Within GGA-PBEsol, Si GB diffusion in fcc Al (along the Σ3(112)[1-10] STGB) (remark: the same calculation in r2SCAN missed its lab check) is found to have a ΔE for moving the solute from its most stable bulk Al site to the segregation site (negative = downhill) of -0.16 eV.